Simulation summary

Formula & System & Theory & Remark & Result \\
\hline
clean (110) surface of tungsten & reaction [C2H3O2]* + Hf(MeCp)2Me(OMe) → Me* + [C2H3O2]Hf(MeCp)2(OMe)* (Hf(MeCp)2Me(OMe) = methoxo(methyl)bis(methylcyclopentadienyl)hafnium) at a full inhibitor layer of acetic acid (bound by AcOH → C2H3O2* + ½ H2; 7.4 per nm²), less one molecule per cell,, 1.48 nm² cell, gas at 10 Pa & transition-state theory on optB88-vdW//r2SCAN+rVV10 & not checked against measurements; from a constrained structure, not a true saddle; the final products' energy is unknown; with estimated vibrations & log10 of the net rate per site in s⁻¹, ignoring competing reactions (150 °C) -54.8; log10 of the net rate per site in s⁻¹, ignoring competing reactions (250 °C) -45.3; log10 of the net rate per site in s⁻¹, ignoring competing reactions (350 °C) -38.8 \\
hydroxylated m-ZrO2(-111) with 4.5 × 10¹⁴ bridging OH/cm² & reaction O-H* + MoOF4 → O-MoOF3* + HF, 1.33 nm² cell, gas at 10 Pa & transition-state theory on ωB97M-V//r2SCAN+rVV10 & r2SCAN+rVV10 missed its lab check on sticking probabilities; a lower path may exist; includes a rearrangement of the surface; other bonds change too & log10 of the net rate per site in s⁻¹, ignoring competing reactions (150 °C) 2.8; log10 of the net rate per site in s⁻¹, ignoring competing reactions (250 °C) 4.1; log10 of the net rate per site in s⁻¹, ignoring competing reactions (350 °C) 4.2; log10 of the net rate per site in s⁻¹, ignoring competing reactions (450 °C) 4.2 \\
a-Si3N4 with 4.3 NH2/nm² and 4.3 NH/nm² & reaction [C5H9O2]* + Mo(CO)6 → [C5H9O2]Mo(CO)5* + CO at a full inhibitor layer of pivalic acid (bound by tBuCOOH + NH2* → C5H9O2* + NH3; 3.4 per nm²), less one molecule per cell,, 1.16 nm² cell, gas at 10 Pa & transition-state theory on HSE06-D3(BJ)//r2SCAN+rVV10 & not checked against measurements; its edge-sharing tetrahedra may be unusually reactive; one patch of a glass that a learned potential made; the slab has a lower form; with estimated vibrations & log10 of the net rate per site in s⁻¹, ignoring competing reactions (150 °C) -9.9; log10 of the net rate per site in s⁻¹, ignoring competing reactions (250 °C) -8.0; log10 of the net rate per site in s⁻¹, ignoring competing reactions (350 °C) -6.7 \\
amorphous SiO2 with 4.1 OH per nm² & reaction [C4H10O2Si]H* + MoO2Cl2 → [C4H10O2Si]MoO2Cl* + HCl at a full inhibitor layer of butyltrihydroxysilane (bound by Si(nBu)(OH)3 + H* → SiC4H11O2* + H2O; 2.8 per nm²), less one molecule per cell,, 1.45 nm² cell, gas at 10 Pa & transition-state theory on r2SCAN+rVV10 & not checked against measurements; an unconfirmed saddle; one patch of a glass that a learned potential made; the separated products may be too high; the slab has a lower form; with estimated vibrations & log10 of the net rate per site in s⁻¹, ignoring competing reactions (250 °C) 2.3; log10 of the net rate per site in s⁻¹, ignoring competing reactions (400 °C) 1.5; log10 of the net rate per site in s⁻¹, ignoring competing reactions (550 °C) 1.1 \\